Calculated properties

DFT (PBEsol) predicts that the band of the Si-O stretch of OH bonded to Si (mixed with the bend of CH bonded to two C and Hf; the lower in wavenumber of 2 such; 2 modes per cell) at the reacting site after the step O-H* + HfCp(NMe2)3 → O-Hf(C5H5)(NMe2)2* + HNMe2 on α-cristobalite SiO2(101) slab bearing 4.9 single silanols (≡Si-OH) per square nanometer of surface (supercell cross-section 1.6 nm²) (remark: the product may have lower forms) has an average length of the bonds undergoing the stretching vibration of 1.639 Å.